Calculated properties

* a-In–Ga–Zn–O with cation ratio In:Ga:Zn = 3:1:1, O atom (bonded to 3 In and 1 Zn; 2.81 Å from the defect) at an O vacancy holding one H (charge +1; as H on metal; the missing O was bonded to 2 In and 2 Zn; nearest metals Zn at 2.0 Å, In at 2.1 Å, In at 2.4 Å, Zn at 2.6 Å and Zn at 3.1 Å): r2SCAN meta-GGA (remark: such values missed their lab check; a learned potential made the glass) C_Q(¹⁷O) 2.31 MHz, quadrupolar asymmetry 0.48
* gaseous CuCl(PH3), name: chloro(phosphine)copper: r2SCAN-D4//ωB97X-D3(BJ) (remark: not checked against measurements) vertical IP 9.13 eV, electron affinity E(optimized neutral) − E(optimized anion) 0.30 eV, anion VDE 0.85 eV